gallium arsenide (GaAs), nitrogen at an interstitial site (N<sub>i</sub>), charge -1; HSE06 hybrid DFT (remark: from a small supercell, whose images affect the defect strongly); d(N–As) to the closest As atom: 1.84 Å; d(N–Ga) to the closest Ga atom: 1.87 Å; N–Ga distance to the 2nd nearest Ga atom: 1.90 Å